| Formula | Symmetry | System | Functional | Specific surface energy [J/m²] |
|---|---|---|---|---|
| Ca2Pt7AlP3 | I-4m2 | (116) surface, ending in PtP over 2 Pt | r2SCAN | 1.09 |
| Cu$_3$Si | I4/mmm | (101) facet, terminated by a half-occupied layer of Si over Cu | r2SCAN | 1.53 |
| Ba$_2$InGa$_4$Al$_3$ | P$\bar{4}$m2 | (112) facet, terminated by Al over Ga | r2SCAN | 0.73 |
| LaAuZn$_3$ | Cmcm | (110) facet, terminated by Zn over 2 Zn | r2SCAN | 1.01 |
| Sr$_3$CuFe$_2$O$_8$ | Pmmm | (001) facet, terminated by a half-occupied layer of CuO over O | r2SCAN | 0.93 |
| NaCr$_3$O$_8$ | C2/m | (10$\bar{1}$) facet, terminated by 2 O over 2 O and Cr | r²SCAN+U | 0.46 |
| BiIn$_2$GaS$_6$ | P2$_1$/m | (001) facet, terminated by S over S and Bi | r²SCAN+rVV10 | 0.53 |
| SnS | Cmc2$_1$ | (150) facet, terminated by S over Sn and S | r²SCAN+rVV10 | 0.47 |
| NpAsS | P21/m | (010) surface, ending in NpAsS over NpAsS | r2SCAN | 1.05 |
| rhombohedral Bi$_2$Te$_3$ | - | (01$\bar{1}$11) facet, terminated by Te (out of BiTe) over Bi (out of BiTe) and Te | r²SCAN+rVV10 | 0.34 |
| Hf2N2S | P-3m1 | (0001) surface, ending in half a plane of S over Hf | r2SCAN | 1.14 |
| Ni$_2$CuZn$_3$ | P4/mmm | (100) facet, terminated by a half-occupied layer of Zn over Ni$_2$Cu | r2SCAN | 1.89 |
| Pd$_2$Si | P4/nmm | (100) facet, terminated by Pd$_2$Si over Pd$_2$Si | r2SCAN | 1.37 |
| Bi4Ge3O12 | I-43d | (100) surface, ending in half a plane of Ge over 2 O | r2SCAN | 1.01 |
| CH$_3$N$_5$OZn | Pbcm | (100) facet, terminated by H over O | r²SCAN+rVV10 | 0.26 |
| Ba$_2$PdAs$_2$ | C2/m | (001) facet, terminated by Ba over As and Pd | r²SCAN+rVV10 | 0.61 |